Computed values

PET-MAD-S 1.6+D3(BJ) (machine-learned potential) gives α-krypton(II) fluoride (at 1.5 GPa) a mean atomic volume of 17.6 Å3/atom.